According to r2SCAN+rVV10 on rescaled rev-vdW-DF2 geometries, an adsorbed O atom on the Cu(100) surface (1.7 O atoms per nm², energetically preferred site) (remark: the same calculation in rev-vdW-DF2 missed its lab check on pure metals) has an energy of adsorption per O atom from H2O gas with release of H2 gas (negative for an exothermic process) of 0.08 eV.

At the ωB97X-D3(BJ) level, gaseous GaMe(OH2)⁺ (doublet, cation of: aqua(methyl)gallium) shows a zero-point energy of 1.625 eV, a harmonic wavenumber of the lowest-frequency vibration of 79 cm^-1 and a highest vibrational frequency in the harmonic approximation of 3862 cm^-1.

According to PBEsol, perovskite-type LaScO3 (space group Pnma, zero stress, pseudocubic axes with a ≤ b ≤ c) (remark: the same calculation in r2SCAN+rVV10 missed its lab check) has a soft-mode wavenumber along a of 134 cm^-1, a soft-mode frequency along the b axis of 156 cm^-1, a frequency of the soft mode polarized along c of 156 cm^-1, a soft-mode dielectric strength normalised to the sum over all polar phonons (E ∥ a) of 0.60, a relative contribution of the soft mode to the lattice dielectric constant along b of 0.29 and a soft-mode share of the c-axis lattice permittivity of 0.29.

At the TASK level, a stack of SiO2 on the polar faces of 4H-SiC (model 3) (interface 1, the Si face, (0001), of 4H-SiC against SiO2) (remark: one small model of the interface; the same calculation in HSE06 missed its lab check) shows a valence band offset (VBM of 4H-SiC less that of amorphous SiO2) of 2.32 eV and a conduction band offset (CBM of amorphous SiO2 less that of 4H-SiC) of 3.22 eV.

According to a mean-field microkinetic model on RPBE//rev-vdW-DF2 (worse than guessing on published processes), AB-type thermal ALD of TiAl (A = TiBr4, B = Al(CH3)3) on the Al-terminated γ-TiAl(110) surface (doses: 10 Pa for 2 s then 100 Pa for 10 s, with 5 s purges) (remark: this model missed its lab check; saturation is unsure, as dense layers rebuild the surface; no growth of TiAl, with solid TiC favoured; that may be false, as this functional puts deposition too far uphill; not yet steady) has a net Al growth per cycle at 100 °C of -0.056 atoms/nm² and a net Ti growth per cycle at 100 °C of -0.056 atoms/nm².

At the r2SCAN+rVV10 level, HfO2:Al (12.5 cat%) in the monoclinic P21/c phase with compensating V_O on 3.12% of sites (coherent with the (111) plane of the polar phase at +2% biaxial strain, in its own most stable orientation, one SQS supercell (Hf28Al4O62)) (remark: not checked against measurements; the monoclinic phase is strongly distorted) shows a short lattice constant of the pseudocubic cell of 5.050 Å, a middle pseudocubic lattice parameter of 5.136 Å and a largest pseudocubic lattice parameter of 5.429 Å.

According to r2SCAN+rVV10, Pca2_1 ZrO2:V with 12.5% V and 3.12% charge-compensating vacancies, both on the cation sublattice (stress-free, Zr27V4O64 SQS supercell, one configuration) has an effective coordination of V atoms of 4.1, a mean bond length around V of 1.785 Å, an effective coordination of Zr atoms of 6.3, a mean bond length around Zr of 2.127 Å, an effective coordination of O atoms of 2.9 and a mean bond length around O of 2.056 Å.

At the HSE06 level, O vacancy decorated with 2 F atoms near the amorphous SiO2/amorphous InGaZnO4 interface (within non-crystalline InGaZnO4, 3.1 Å from interface no. 2) (remark: one site in one model; a lower structure may be missing; not checked against measurements) shows an interstitial-F binding energy (positive if bound) relative to 2 separate F_i 5.1 Å into amorphous InGaZnO4, Fermi energy at the a-InGaZnO4 VBM of -2.99 eV and a binding energy, positive = bound, referenced to 2 separate F interstitial atoms 5.1 Å into the amorphous InGaZnO4, at E_F = E_mid(a-InGaZnO4) of 2.26 eV.

According to ωB97M-V//ωB97X-D3(BJ), the gas-phase dissociative electron attachment e⁻ + GeH(OH)2 → Ge(OH)2⁻ + H (remark: not checked against measurements) has a thermodynamic threshold (T = 0 K) of 0.97 eV.

At the r2SCAN+rVV10 level, AlCl3 on GaN(0001) with the top Ga atoms 75% NH2- and 25% NH3-covered (non-dissociative adsorption, θ = 0.95 nm⁻²) (remark: not checked against measurements; the slab has an unscreened polarization field) shows a ΔE_ads relative to ½ Al2Cl6(g) of -1.19 eV.

According to dielectric-dependent range-separated hybrid r2SCAN, Ga_W point defect in suspended monolayer 2H-WS2 (remark: such values missed their lab check) has an ε(1−/2−) − E_v of 2.58 eV, an E_c − ε(1−/2−) of 0.34 eV and a charge-state transition energy E(-1/-2) on the absolute vacuum scale of -3.85 eV.

According to PW6B95-D3(BJ)//ωB97X-D3(BJ), the gas-phase oxidative addition RhCp + Si2H6 → Rh(SiH3)2Cp (remark: the same calculation in ωB97M-V missed its lab check on activation energies) has a relative enthalpy of the triplet transition state for step 2 of 2 at 298 K (separated reactants = 0) of -138.9 kJ mol⁻¹.